Calculated properties

[r²SCAN] CsOCN in #99, window: 50 400: Raman shift of the strongest line from 50 to 400 cm⁻¹ = 81 cm⁻¹, absolute Raman efficiency of the dominant line in the 50–400 cm⁻¹ window = 381.1 10⁻⁹ per cm and steradian, total Raman efficiency S_tot in the 50–400 cm⁻¹ window without LO lines = 592.8 10⁻⁹ per cm and steradian, integrated intensity of the strongest Raman peak between 50 and 400 cm⁻¹ relative to the whole spectrum = 58 %, highest Γ-point phonon frequency without LO–TO splitting = 2210 cm⁻¹